{"formula": "Au-Cu-In compound Au₃CuIn", "case": "film with its surfaces parallel to the (100) planes, about 8 Å thick (on the ordered crystal's own axes)", "xc": "PBEsol", "work function φ [eV]": 4.63}
{"formula": "SrLaPt2As2", "sg": "P-3m1", "case": "(11-20) surface, 6.4 Å film", "xc": "r²SCAN", "work function φ [eV]": 3.90}
{"formula": "Ti₂Zr₂C₃N (112̄0) surface", "sg": "R3̄m, rhombohedral", "case": "6.3 Å film", "xc": "r²SCAN", "work function φ [eV]": 3.04}
{"formula": "Hf-Fe-Zn compound Hf₅Fe₄Zn", "sg": "P4/mmm, tetragonal", "case": "(110) surface plane, 8.8 Å film", "xc": "r²SCAN", "work function φ [eV]": 4.35}
{"formula": "Nb6WMo5", "sg": "Immm", "case": "(001) surface, 6.8 Å film", "xc": "r²SCAN", "work function φ [eV]": 4.59}
{"formula": "AgBrCl", "case": "two-dimensional (2D) nanosheet", "xc": "r²SCAN+SOC", "work function φ [eV]": 6.74}
{"formula": "Ta-Ni compound Ta₃Ni₄", "sg": "I4/mmm, tetragonal", "case": "(100) surface plane, 6.3 Å film", "xc": "r²SCAN", "work function φ [eV]": 4.14}
{"formula": "W-Ni-Al compound WNiAl", "sg": "Cmmm, orthorhombic", "case": "(100) surface plane, 8.1 Å film", "xc": "r²SCAN", "work function φ [eV]": 4.51}
{"formula": "Ca-Pt compound Ca₅Pt₂", "sg": "C2/c, monoclinic", "case": "(001) surface plane, 11.2 Å film", "xc": "AM05", "work function φ [eV]": 2.08}
{"formula": "SnZrTe₃S", "case": "two-dimensional (2D) nanosheet", "xc": "r²SCAN", "remark": "doubtful", "work function φ [eV]": 5.33}
{"formula": "Cr-Rh-Pt compound Cr₂Rh₃Pt₄", "sg": "C2/m, monoclinic", "case": "(001) surface plane, 15.3 Å film", "xc": "r²SCAN", "remark": "not the ground state; doubtful", "work function φ [eV]": 4.65}
{"formula": "titanium platinum germanide Ti₆PtGe₂", "sg": "P6̄2m, hexagonal", "case": "(101̄0) surface plane, 6.2 Å film", "xc": "HSE06", "work function φ [eV]": 4.15}
{"formula": "barium yttrium cobalt phosphide BaYCo₄P₄", "sg": "P4/mmm, tetragonal", "case": "(101) surface plane, 3.5 Å film", "xc": "HSE06", "remark": "doubtful", "work function φ [eV]": 4.13}
{"formula": "TiSe2", "sg": "P63/mmc", "case": "sheet, 2 layers", "xc": "HSE06+D3(BJ)", "remark": "doubtful", "work function φ [eV]": 5.45}
{"formula": "zirconium oxide Zr₃O", "case": "film with its surfaces parallel to the (112̄0) planes, about 11 Å thick, with Hf for the outermost Zr", "xc": "HSE06", "work function φ [eV]": 3.42}
{"formula": "W7Mo5", "sg": "C2/m", "case": "(100) surface, 20.0 Å film", "xc": "HSE12s", "work function φ [eV]": 4.68}
{"formula": "YbZnSn", "sg": "P63mc", "case": "(11-20) surface, 9.2 Å film", "xc": "PBEsol", "work function φ [eV]": 3.79}
{"formula": "Ti-Cr-Pd compound Ti₄CrPd₃", "sg": "P4/mmm, tetragonal", "case": "(110) surface plane, 4.1 Å film", "xc": "PBEsol", "work function φ [eV]": 4.02}
{"formula": "La2CrAl3", "sg": "P63/mmc", "case": "(10-10) surface, 14.8 Å film", "xc": "r²SCAN+rVV10", "work function φ [eV]": 2.91}
{"formula": "V-Mo compound V₅Mo", "sg": "Cmmm, orthorhombic", "case": "(100) surface plane, 8.5 Å film", "xc": "r²SCAN-L", "work function φ [eV]": 4.69}
{"formula": "titanium cobalt nickel silicide TiCo₂NiSi₂", "sg": "Pmn2₁, orthorhombic", "case": "(100) surface plane, 7.2 Å film", "xc": "HSE06", "work function φ [eV]": 4.71}
{"formula": "TaSeTe", "sg": "P3m1, trigonal", "case": "two-dimensional (2D) nanosheet, 4 layers", "xc": "rev-vdW-DF2", "remark": "doubtful", "work function φ [eV]": 4.79}
{"formula": "CaRuRhC2", "sg": "I-4m2", "case": "(100) surface, 7.4 Å film", "xc": "HSE06", "remark": "doubtful", "work function φ [eV]": 4.61}
{"formula": "Mg-Pt-In compound MgPt₂In", "sg": "I4/mmm, tetragonal", "case": "(100) surface plane, 4.2 Å film", "xc": "HISS", "work function φ [eV]": 4.03}